Computed values

Crystal & Symmetry & Case & Method & Remark & Result & lab value \\
\hline
hexagonal Ti$_{3}$AlGe$_{2}$ & P6$_{3}$/mmc & - & GGA-PBE & - & mean atomic volume 18 Å³/atom & - \\
trigonal ordered Mg$_{0.5}$Hg$_{0.5}$O & P3m1 & - & WC & doubtful: it includes the strain energy of another functional's geometry & ΔH$_{f}$ -1.4 eV/atom & - \\
tetragonal KYCdN$_{2}$ & P$\bar{4}$m2 & - & TPSS & doubtful: it includes the strain energy of another functional's geometry & ΔH$_{f}$ -0.3 eV/atom & - \\
tetragonal Ti$_{7}$Ag$_{3}$Al$_{4}$ & P4mm & - & MACE-MPA-0 (machine-learned potential) & - & mean atomic volume 17 Å³/atom & - \\
Y2PtZn & P4/mmm & +0.5% biaxial strain in the (001) plane & GGA-PBEsol & - & electronic DOS in a window of about ±0.2 eV centered on the Fermi energy 0.605 states/eV per atom; average electron speed at the Fermi level 4.671 10⁵ m/s; strain energy 0.444 meV per atom; average in-plane normal stress (+ tensile, − compressive) 0.773 GPa & - \\
tetragonal KNaAl$_{2}$Te$_{4}$ & I422 & - & GGA-PBEsol & - & ΔH$_{f}$ -0.7 eV/atom & - \\
HfSiO4 & I41/amd & +3.6% uniaxial strain along [100] & LAK & - & hole effective mass m$_{h}$* harmonically averaged over directions 2.342 m_e & - \\
antifluorite potassium hexabromoosmate & - & +2% axial strain in the [001] direction & GGA-PBEsol & - & net spin moment 0.2 μB/atom & - \\
hexagonal Al$_{4}$SbPS$_{3}$ & P$\bar{6}$m2 & at a pressure of 4 GPa & PBE+D3(BJ) & - & mean atomic volume 19 Å³/atom & - \\
tetragonal CuSn$_{2}$ZnO$_{4}$ & P4mm & - & r2SCAN+rVV10 & - & mass density 6.334 g/cc; ⟨d$_{NN}$⟩ 2.030 Å; unit cell dimension a 3.805 Å; c lattice constant 7.794 Å; average nearest-neighbor distance at the 4-coordinate Cu site 1.931 Å & - \\
orthorhombic ordered ZnSe$_{0.5}$Te$_{0.5}$ & Pmn2$_{1}$ & - & PBEsol+D3 & without LO-TO splitting & top zone-centre optical mode 237 cm⁻¹ & - \\
antifluorite Li2Se & Fm-3m & - & vdW-DF-C09 & - & lowest zone-center optical phonon frequency (negative if imaginary) 283.4 cm⁻¹ & - \\
TiMoIr3Co3 & P-4m2 & - & GGA-PBE & - & electronic DOS in a window of about ±0.2 eV centered on the Fermi energy 0.646 states/eV per atom & - \\
Li8VO6 & R-3 & - & GGA-PBE & doubtful & spin polarization near the Fermi level 99.66 % & - \\
Cr2MoN3 & P-62m & P-62m order with 42% unlike pairs & GGA-PBE & doubtful & net spin moment 0.2 μB/atom & - \\
ZrSnPtSe6 & R3 & - & rev-vdW-DF2 & - & ΔH$_{f}$ -0.6 eV/atom & - \\
tetragonal ordered Zr$_{0.5}$Ti$_{0.5}$C & P4/mmm & - & GGA-PBEsol & - & electronic DOS in a window of about ±0.2 eV centered on the Fermi energy 0.158 states/eV per atom; average electron speed at the Fermi level 4.990 10⁵ m/s; energy relative to the C2/m phase 22.11 meV per atom & - \\
zincblende tungsten carbide & - & - & PET-OMAD-S (machine-learned potential) & - & ΔH$_{f}$ 0.5 eV/atom & WC (P-6m2): formation enthalpy = -38.07 kJ/mol (298 K) \\
monoclinic ordered Ge$_{0.25}$Si$_{0.75}$O$_{2}$ & C2/m & - & LDA & - & computed energy band gap 4.0 eV & - \\
orthorhombic Al$_{3}$As$_{2}$Sb & Imm2 & +3.38% shear deformation between [100] and [001] & GGA-PBE & - & computed energy band gap 1.1 eV & - \\
BiFeO2S & P4mm & +4.5% uniaxial strain along [110] & HSE & - & computed energy band gap 2.6 eV & - \\
monoclinic ScBN$_{2}$ & C2/m & - & rev-vdW-DF2 & - & average nearest-neighbor distance at the 3-coordinate Sc site 2.234 Å & - \\
rhombohedral SrSc$_{2}$B$_{2}$O$_{7}$ & R32 & - & LDA & - & ΔH$_{f}$ -3.4 eV/atom & - \\
orthorhombic Ti$_{2}$CSi & Pmmn & at a pressure of 3 GPa & r²SCAN & - & mean atomic volume 13 Å³/atom & - \\